Computed values

With r2SCAN, we obtain for Nb substituting for W in Sr2CaWN4 (space group Pmn21) (1 in 4) a net spin magnetisation per cell of 1 μB and a largest single-site spin moment (m$_{max}$) of 0.347 μB.

Calculations on the point defect I$_{i}^{0}$ in ordered In$_{0.5}$Al$_{0.5}$I$_2$ (space group P2$_1$/m) (24 atoms per supercell) with r2SCAN yield a net spin magnetisation per cell of 1 μB and a largest single-site spin moment (m$_{max}$) of 0.313 μB.

With LDA, we obtain for a (10$\bar{1}$0) slab of PbSe (lead selenide) (space group P6$_3$/mmc) (7.3 Å thick film) a conduction band minimum below the vacuum level of 4.63 eV. As measured, PbSe (Fm-3m) has an electron affinity of 4.2 eV.

Calculations on a (110) slab of ordered In$_{0.5}$Ga$_{0.5}$As (space group I$\bar{4}$2d) (8.3 Å thick film) with PBEsol yield an ionization potential of 4.95 eV.

Calculations on Ni1 Pd1 Si2 (space group P4mm) with HSE06 yield a N(E) within ~0.4 eV of E$_F$ of 0.219 states/eV per atom and a ΔE$_{mix}$ vs. Pmmn NiSi and Pmmn PdSi of 44.78 meV/atom.

Calculations on a (11$\bar{2}$0) slab of Co1 Ni2 Ru1 (space group P$\bar{6}$m2) (3.8 Å thick film) with WC yield a calculated bandgap of 0.00 eV.

Calculations on the point defect S$_{O}$ (site 2 of 2) in Ba1 Na1 O6 Ta2 (space group C2/m) (1-in-18 replacement) with HSE06 yield a ΔE$_{sub}$ of 3.83 eV.

Calculations on the point defect Sb$_{As}$ (4-fold site) in As4 Ba1 Co6 (space group I4/mmm) (1-in-16 replacement) with r²SCAN+SOC yield a N(E) within ~0.4 eV of E$_F$ of 0.634 states/eV per atom.

Calculations on P1 Sb1 Te3 (space group C2/m) with OFR2 yield a N(E) within ~0.4 eV of E$_F$ of 0.168 states/eV per atom.

With HSE06, we obtain for a (100) slab of Cs3 O4 Re1 (space group I$\bar{4}$2m) (6.7 Å thick film) a conduction band minimum below the vacuum level of 1.20 eV.

With r2SCAN, we obtain for Hf3 Ni2 Si4 (space group C2/m) an a of 9.557 Å, a b of 3.907 Å, a lattice constant c of 7.591 Å, a theoretical density of 9.484 g/cc, a mean nearest-neighbour distance of 2.386 Å and a ∠(a, c) of the conventional cell of 109.0 deg.

Calculations on Al3 Cu2 Rh1 Sc1 Zr2 (space group Amm2) with r2SCAN yield a calculated bandgap of 0.00 eV.

Calculations on the point defect v$_{Ba}^{0}$ in Au1 Ba2 Ge3 In4 (space group P$\bar{4}$m2) (30-atom supercell, referenced to the pure elements) with PET-OMAD-S (machine-learned potential) yield a formation enthalpy of 2.76 eV.

With r2SCAN, we obtain for Fe (iron) (space group R$\bar{3}$m) a N(E) within ~0.2 eV of E$_F$ of 1.264 states/eV per atom and a mean carrier speed at the Fermi energy of 3.139 10⁵ m/s.

With PET-OMat-S (machine-learned potential), we obtain for Al2 As1 Ga3 In1 N3 P2 (space group P1) a longitudinal sound velocity v$_l$ (polycrystalline) of 5.658 km/s, a transverse elastic wave velocity in the polycrystal of 3.065 km/s and a Debye characteristic temperature from elastic data of 397.5 K.

With LDA, we obtain for the point defect Li$_{i}^{0}$ in Br1 H2 I3 Y2 (space group P3m1) (32-atom supercell, referenced to the pure elements) (remark: doubtful: it includes the strain energy of another functional's geometry) a formation enthalpy of 0.31 eV.

With r2SCAN, we obtain for Hf2 In4 O12 Sn1 (space group P1) a mean nearest-neighbour (NN) distance of hafnium for a coordination number of 6 of 2.102 Å.

With vdW-DF-cx, we obtain for Ca3Pd2In3Ge (space group P-62m) (remark: doubtful: it includes the strain energy of another functional's geometry) an E$_{form}$ of -0.63 eV/atom.

Calculations on the point defect Bi$_{Ru}$ in La1 O6 Ru1 Sb1 (space group P312) (1-in-6 replacement) with HSE06 yield a calculated widest band gap in the vicinity of the Fermi level of 0.663 eV, a calculated E$_{LUMO}$ − E$_{HOMO}$ of 0.000 eV, a net spin magnetisation per cell of 11 μB and a largest single-site spin moment (m$_{max}$) of 1.592 μB.

Calculations on a (10$\bar{1}$0) slab of Ge1 Hf1 Pt1 (space group P$\bar{6}$2m) (17.4 Å thick film) with r2SCAN yield an E$_{vac}$ − E$_F$ of 3.54 eV.

With PBEsol, we obtain for the point defect He$_{i}^{0}$ in Al5 Mg7 Sr1 (space group Cm) (26 atoms per supercell) a N(E) within ~0.4 eV of E$_F$ of 0.390 states/eV per atom.

With PBEsol, we obtain for the point defect Sn$_{In}^{0}$ (6-fold site) in ordered Sn$_{0.5}$Ge$_{0.5}$In$_2$Se$_4$ (space group R3m) (28-atom supercell, referenced to the pure elements) a formation enthalpy of 0.31 eV.

Calculations on the point defect Pt$_{Nb}$ in D022 niobium trialuminide (1-in-9 replacement) with SevenNet-l3i5 (machine-learned potential) yield a ΔE$_{sub}$ of 0.11 eV.

Calculations on a (100) slab of Hf2 Nb1 O8 Ti1 (space group Cmmm) (10.1 Å thick film) with r2SCAN yield a specific surface energy of 1.24 J/m².

With vdW-DF3-opt1, we obtain for a (010) film of Cu1 Ge1 P3 Si1 (~8 Å thick, indexed on the ordered crystal's axes, outermost P replaced by As) a conduction band minimum below the vacuum level of 5.13 eV.

With HSE06, we obtain for Cd substituting for Al in BeAl2SiN4 (space group I-42m) (1 in 16) a calculated widest band gap in the vicinity of the Fermi level of 3.510 eV, a net spin magnetisation per cell of 1 μB and a largest single-site spin moment (m$_{max}$) of 0.131 μB.

With r2SCAN, we obtain for As6 P9 S3 Sc16 Zr2 (space group P1) (near pair) an a of 8.461 Å, a b of 10.01 Å, a lattice constant c of 10.01 Å and a shortest Zr···Zr pair distance d$_{min}$ of 3.626 Å.

With PBEsol, we obtain for NaAuO$_2$ (sodium aurate) (space group Cmcm) an E$_{form}$ of -0.78 eV/atom.

With r2SCAN, we obtain for the point defect v$_{Ge}^{0}$ (site 2 of 2) in Bi1 Ga1 Ge2 Te5 (space group R3m) (36-atom supercell, referenced to the pure elements) (remark: doubtful: it includes the strain energy of another functional's geometry) a formation enthalpy of 0.30 eV.

With MACE-MPA-0 (machine-learned potential), we obtain for Co5 Cr1 (space group Amm2) (remark: without LO-TO splitting) a highest optical phonon frequency at Γ of 240 cm^-1.

With r2SCAN, we obtain for a (11$\bar{2}$0) slab of Cl1 F2 K1 (space group R$\bar{3}$m) (13.0 Å thick film) a specific surface energy of 0.19 J/m².

With SOGGA11, we obtain for N substituting for C (site 6 of 6) in Ta2NbSi3C6 (space group P3m1) (1 in 24) a ΔE$_{sub}$ of -0.70 eV.